First-principles data

compound; space group; case; functional; remark; result
zinc-blende CdTe; -; Be-for-Cd substitution; HSE06 hybrid DFT; -; "r_min(Be–Te), charge state q = 0 2.52 Å; off-centre displacement of the Be atom at charge 0 0.06 Å"
clean (110)-oriented tungsten surface; -; one impact of a neutral 50 eV Ar atom, target at 0 K, bombarded at 30° to the normal, line of incidence 1.73 and 0.96 Å from two W atoms in the top surface plane, depth zero at the highest host atom, negative on the vacuum side; r2SCAN molecular dynamics; one trajectory, not a mean; "projectile depth after 0.8 fs -4.24 Å; projectile depth after 5 fs -3.68 Å; projectile depth after 9.2 fs -3.12 Å; projectile depth after 13.4 fs -2.55 Å; projectile depth after 17.6 fs -1.99 Å; projectile depth after 21.9 fs -1.44 Å"
Ru₂Al₃; I4/mmm; vacancy-mediated Nb diffusion, begun from Nb on an Ru site and an Ru vacancy, lowest pair configuration with Nb relocated to an Al site; RPBE on r2SCAN geometries; "not checked against measurements; the host rearranges differently round the pair and the lone vacancy"; impurity–vacancy binding energy (positive if attractive) 0.17 eV
an extra Li atom in amorphous W36Si14N50; -; relaxed from the largest voids, mean over sites; r2SCAN meta-GGA; "this method missed its lab check; a learned potential made the glass; an estimate, as the glass settled further at some sites; single hops understate the barrier to diffusion"; solution energy at the saddle point of the lowest-barrier hop, relative to bulk Li -0.40 eV
elementary step Si₃H₈* → SiH₃SiH₂SiH₂* + H* on NiSi(111) (Ni/Si termination, CH₂CHCH₂ precoverage 1.7 nm⁻²); -; cell cross-section 1.16 nm^2; RPBE//rev-vdW-DF2; "the saddle has no imaginary mode on a rigid slab; the saddle is mainly another motion than the bond's breaking; the reactant is unbound in this method, so this means little"; barrier height from the adsorbed reactant to the transition state 0.23 eV
reactant-side complex of gas-phase oxygen transfer RuCl₂(CO)₂ + N₂O → RuOCl₂(CO)₂ + N₂; -; total electron spin 0; PBE0-D3(BJ)//ωB97X-D3(BJ); not checked against measurements; ΔH(298 K) relative to separated reactants -39.1 kJ mol⁻¹
Ti₂AlN; P6₃/mmc; Sbᵢ migration; r2SCAN meta-GGA; -; "μ(Sb) in the lowest-energy state 0 μ_B; relaxation volume in the lowest-energy state 15.1 Å3; minimum Sb-Ti distance in the ground state 2.81 Å; minimum Sb-Al distance in the ground state 3.06 Å"
Ge(100)-(2×1):H,OH with one of each on every dimer and all OH along the same edge of the row; -; "I atom (in HISi; bonded to Si) of reacted SiH2I2 (split into H3IO2Si (with H2O2 from the slab, with no bond to the surface), H (on Ge) and I (on Ge)), coverage = 0.78/nm2"; HSE06 ΔSCF on r2SCAN+rVV10 geometries; "not checked against measurements; other products may be lower"; I 3d5/2 binding energy shift relative to I bonded to Si in gas-phase SiH₂I₂ -1.74 eV